{"formula": "LuCu3S3", "sg": "R-3, rhombohedral", "xc": "r2SCAN shifted to the HSE06 gap", "n_∞": 2.80, "ε_inf": 7.86, "refractive index at a wavelength of 589 nm": 3.07, "long-wavelength Δn": 0.110, "double refraction for 589 nm light": 0.172, "direct absorption onset at α = 1 μm⁻¹ [eV]": 2.68}
{"formula": "Rb3Pm2TmTe6", "sg": "C2/m", "xc": "r2SCAN+rVV10", "a-axis electron effective mass [m_e]": 0.43, "electron effective mass along the b axis [m_e]": 0.43, "electron effective mass perpendicular to the ab plane [m_e]": 0.73}
{"formula": "CuCrSbO6", "sg": "P42nm", "xc": "r2SCAN+U", "elastic constant C11 [GPa]": 270, "elastic constant C12 [GPa]": 189, "elastic constant C13 [GPa]": 154, "elastic constant C33 [GPa]": 429, "elastic constant C44 [GPa]": 73.4, "elastic constant C66 [GPa]": 204}
{"formula": "LaBi4Fe5O15", "sg": "P1, triclinic", "xc": "HSE06", "calculated electronic band gap [eV]": 3.31}
{"formula": "BaIr2Ge2", "sg": "Fddd, orthorhombic", "xc": "r²SCAN", "plasma frequency [eV]": 2.39, "RMS Fermi velocity [×10⁵ m/s]": 3.39, "bulk resistivity × electron mean free path [×10⁻¹⁶ Ω m²]": 36.2, "lowest free-carrier plasma energy [eV]": 1.90, "maximum plasma frequency [eV]": 2.81, "resistivity × MFP along the best axis [×10⁻¹⁶ Ω m²]": 29.6}
{"formula": "K2LiGeCl5", "sg": "Cmc21, orthorhombic", "xc": "r2SCAN+rVV10 shifted to the HSE06 gap", "n_∞": 1.77, "ε_inf": 3.14, "refractive index at a wavelength of 589 nm": 1.82, "long-wavelength Δn": 0.030, "double refraction for 589 nm light": 0.037, "Abbe no.": 23}
{"formula": "Tl6WO12", "sg": "R-3, rhombohedral", "xc": "r²SCAN", "conduction-band effective mass parallel to the ab plane [m_e]": 0.18, "electron effective mass along [001] [m_e]": 0.16}
{"formula": "TiRh6Ga", "sg": "P4/mmm, tetragonal", "xc": "r²SCAN", "shortest Rh–Rh bond length [Å]": 2.68, "first-neighbor distance r(Rh–Ga) [Å]": 2.69, "first-neighbor distance r(Ti–Rh) [Å]": 2.70}